Computed values

According to GGA-PBEsol, the (213) surface of Rh2TiSn (I4/mmm) has a surface energy per unit area of 1.85 J m-2. According to r2SCAN+rVV10, the (01-18) surface of Ba3SrTe2Se2 (R-3m) has a surface energy per unit area of 0.42 J m-2. According to r²SCAN, the Al15AuO40Ti8 (10-1) surface (Pm) has a surface energy per unit area of 0.90 J m-2. According to r²SCAN, the O2TaTi4 (10-11) surface (P63/mmc) has a surface energy per unit area of 2.23 J m-2. At the r²SCAN level, the (001) surface of BaPd4Al2Si2 (P4/mmm) shows a surface energy per unit area of 1.02 J m-2. At the r²SCAN level, the GeSiTi2 (001) surface (Pmn21) shows a surface energy per unit area of 1.66 J m-2. According to r2SCAN+rVV10, the (100) surface of Rb4AsBr3 (P21) (remark: perhaps lowered by a distortion) has a surface energy per unit area of 0.18 J m-2. According to r²SCAN, the (100) surface of Zr5Pt2In4 (Pbam) has a surface energy per unit area of 1.57 J m-2. According to r²SCAN, the Ga2SSe (11-2) surface (C2/c) (remark: perhaps lowered by a distortion) has a surface energy per unit area of 0.10 J m-2. According to r²SCAN, the AgO3Pa (01-12) surface (R-3c) has a surface energy per unit area of 1.02 J m-2. According to r²SCAN, the BiO6SbSi (0001) surface (P312) (remark: may be polar) has a surface energy per unit area of 2.50 J m-2. According to r²SCAN, the Ga4Ni3 (11-20) surface (R-3m) (ISPIN = 1) has a surface energy per unit area of 1.27 J m-2. At the r2SCAN+rVV10 level, the (021) surface of Cs12Ag5BiCuTa5Te20Se4 (F222) shows a surface energy per unit area of 0.23 J m-2. According to r²SCAN, the Cr3Si-type Nb3Sb (111) surface has a surface energy per unit area of 2.16 J m-2. According to r²SCAN, the InOs4Sc5 (120) surface (P4/m) has a surface energy per unit area of 2.00 J m-2. According to r²SCAN, the Ba2O5Ti (101) surface (P212121) has a surface energy per unit area of 0.64 J m-2. At the r²SCAN level, the NSc3Zr (211) surface (Pm-3m) shows a surface energy per unit area of 1.52 J m-2. At the r²SCAN level, the Al3Ir8Li3Sn5Ta8 (100) surface (Pmm2) shows a surface energy per unit area of 2.45 J m-2. At the r2SCAN+rVV10 level, the KO3V (101) surface (P4mm) shows a surface energy per unit area of 0.57 J m-2. At the r²SCAN level, the AgAuLi2O2 (001) surface (Fmmm) shows a surface energy per unit area of 0.52 J m-2. At the r2SCAN+rVV10 level, the CaMg2N2 (0001) surface (P-3m1) shows a surface energy per unit area of 1.08 J m-2. According to r2SCAN+rVV10, the I8SiSn (110) surface (P213) has a surface energy per unit area of 0.13 J m-2. According to GGA-PBEsol, the STi3 (001) surface (P4/nmm) has a surface energy per unit area of 0.25 J m-2. According to r²SCAN, the Ni2PtTa (112) surface (I4/mmm) (ISPIN = 1) has a surface energy per unit area of 2.25 J m-2. According to r²SCAN, the (110) surface of TaW2Mo2 (P4/nmm) has a surface energy per unit area of 3.26 J m-2. According to r²SCAN, the (11-1) surface of Ba2IrO4 (C2/c) has a surface energy per unit area of 0.76 J m-2. At the r²SCAN level, the (110) surface of KGaSe2 (I4/mcm) shows a surface energy per unit area of 0.21 J m-2. According to r2SCAN+rVV10, the AlAs6Ga3In2 (10-4) surface (P1) has a surface energy per unit area of 0.81 J m-2. According to r²SCAN, the (10-11) surface of YHfRe4 (P63mc) has a surface energy per unit area of 2.78 J m-2. At the r²SCAN level, the HfOs4Sc2W (0001) surface (R-3m) shows a surface energy per unit area of 2.99 J m-2. According to r²SCAN, the GeP4Sr4 (110) surface (P-43n) has a surface energy per unit area of 0.96 J m-2. At the r²SCAN level, the (11-1) surface of LiAgZn4Al2O8 (Pc) shows a surface energy per unit area of 0.91 J m-2.